Computed values

At the r2SCAN meta-GGA level, intermetallic NbCrFe [Imma, no. 74] shows an average net Bader charge per Nb atom of 0.78 e, an average net Bader charge per Cr atom of -0.15 e and an average net Bader charge per Fe atom of -0.63 e. At the r2SCAN+rVV10 level, C13H11BrO2S [P-1, no. 2] shows an average net Bader charge per C atom of 0.03 e, an average net Bader charge per H atom of 0.08 e, an average net Bader charge per O atom of -1.25 e, an average net Bader charge per S atom of 1.37 e and an average net Bader charge per Br atom of -0.08 e. At the r2SCAN meta-GGA level, the scandium titanium iridium boride Sc2TiIr5B2 [P4/mbm, no. 127] shows an average net Bader charge per Sc atom of 1.70 e, an average net Bader charge per Ti atom of 1.58 e, an average net Bader charge per Ir atom of -1.01 e and an average net Bader charge per B atom of 0.04 e. At the r2SCAN meta-GGA level, LiNbTeO6 [R3, no. 146] shows an average net Bader charge per Li atom of 0.91 e, an average net Bader charge per Nb atom of 2.94 e, an average net Bader charge per Te atom of 3.56 e and an average net Bader charge per O atom of -1.23 e.